First-principles data

crystal; space group; case; method; remark; result
Ag1 Al1 Sc2; P4/mmm; -; r²SCAN; -; lowest optical phonon at the zone centre (negative if imaginary) 115.8 cm⁻¹
Au1 Cl1 I2 Li4; P2/m; -; MACE-MPA-0+D3(BJ) (machine-learned potential); -; lowest optical phonon at the zone centre (negative if imaginary) 26.56 cm⁻¹
Mg2 Pd1; I4/mmm; lattice parameters set to Ti2Pd values; optB86b-vdW; -; lowest optical phonon at the zone centre (negative if imaginary) 210.0 cm⁻¹
Pb2Sn2S3Se; R-3m; -4.5% uniaxial strain along [0001], other dimensions held; GGA-PBEsol; -; lowest optical phonon at the zone centre (negative if imaginary) 47.43 cm⁻¹
BaSr3Ti4O12; P4/mmm; -; r²SCAN; -; "lowest optical phonon at the zone centre (negative if imaginary) -135.4 cm⁻¹; mean electronic relative permittivity 5.741; long-wavelength refractive index (mean over directions) 2.396; birefringence (extraordinary less ordinary index) 0.002"
ScLiZnAl; F-43m; -; r²SCAN; -; lowest optical phonon at the zone centre (negative if imaginary) 197.5 cm⁻¹
Cu1 K4 O2 Rb1 S1; P4/mmm; -; GGA-PBEsol; -; lowest optical phonon at the zone centre (negative if imaginary) 50.70 cm⁻¹
Mn1 Pt2; Immm; -; r²SCAN; not the ground state; lowest optical phonon at the zone centre (negative if imaginary) 85.06 cm⁻¹
C1 Ti4; I4_1/amd; -; PET-OMAD-S (machine-learned potential); -; lowest optical phonon at the zone centre (negative if imaginary) 67.13 cm⁻¹
MgCdHgS3; Imm2; -; GGA-PBEsol; -; lowest optical phonon at the zone centre (negative if imaginary) 34.81 cm⁻¹
Al1 C4 Hf1 Nb2; Pmmm; -; GGA-PBEsol; -; "lowest optical phonon at the zone centre (negative if imaginary) 143.3 cm⁻¹; electron-phonon coupling constant λ 0.597; electrons' mean free path at 300 K 5.478 nm"
LiAlI4 (lithium aluminum iodide); I-4; -1% biaxial strain parallel to (100); Hartree-Fock+SOC; -; lowest optical phonon at the zone centre (negative if imaginary) 23.72 cm⁻¹
Ag1 Cs3 K2 Sb2; R-3m; -3% biaxial strain parallel to (0001); r²SCAN; -; lowest optical phonon at the zone centre (negative if imaginary) 40.39 cm⁻¹
Hf1 Mn1 Pd1 Ti1; P4mm; -; HSE06; -; lowest optical phonon at the zone centre (negative if imaginary) 116.8 cm⁻¹
Au1 Hf2 Mo1; Fm-3m; -; GGA-PBEsol; -; "lowest optical phonon at the zone centre (negative if imaginary) 122.0 cm⁻¹; electron-phonon coupling constant λ 0.399; electrons' mean free path at 300 K 5.486 nm"
Ge2 Ti2 V1 Zr1; P-4m2; -0.5% biaxial strain parallel to (001); HSE06; -; lowest optical phonon at the zone centre (negative if imaginary) 116.8 cm⁻¹
Cs1 Na2 Rb1 S2; P4mm; -; PBEsol+D4; -; "lowest optical phonon at the zone centre (negative if imaginary) 59.94 cm⁻¹; mean electronic relative permittivity 3.858; long-wavelength refractive index (mean over directions) 1.964; birefringence (extraordinary less ordinary index) 0.009"
Ga1 In5 Rh4 Ru2; I4mm; ε = +3% along [110], all other strain components zero; GGA-PBEsol; -; lowest optical phonon at the zone centre (negative if imaginary) 59.03 cm⁻¹
Au1 In1 O2; P6_3/mmc; -; SevenNet-0 (machine-learned potential); -; lowest optical phonon at the zone centre (negative if imaginary) 18.85 cm⁻¹
Fe2 Pd1 Pt1; Cmmm; -; r²SCAN; -; lowest optical phonon at the zone centre (negative if imaginary) 75.34 cm⁻¹
CaGa2S2Te2; C2; -; HISS; -; lowest optical phonon at the zone centre (negative if imaginary) 51.82 cm⁻¹
Cd4 Hg2 S1 Se5; P3m1; -; GGA-PBEsol; -; lowest optical phonon at the zone centre (negative if imaginary) 18.56 cm⁻¹
Ge5 Si3; Cm; (010) plane strained biaxially by +2%, remaining dimensions unchanged; HSE06; -; lowest optical phonon at the zone centre (negative if imaginary) 79.53 cm⁻¹
NiSb2; Fm-3m; -; optB88-vdW; -; lowest optical phonon at the zone centre (negative if imaginary) 113.6 cm⁻¹